Calculated properties

Task: estimate the r2SCAN result for TiSiC2 (space group R3m) (-0.5% uniaxial strain along [0001]).
Answer: strain energy per atom 0.329 meV/atom and σ (uniaxial, tension positive) -1.719 GPa